DFT results

[r2SCAN meta-GGA] YSb₃S₆ (001) surface [P2₁/m, no. 11]: ionization energy = 6.0 eV
[r2SCAN+rVV10] sulvanite Cu3VS4 [P-43m], (100) surface: ionization energy = 4.6 eV
[r2SCAN meta-GGA] BaSrAuN [Cmcm], (010) surface: ionization energy = 3.7 eV
[r2SCAN+rVV10] chalcopyrite CdSiP₂ (110) surface: ionization energy = 5.8 eV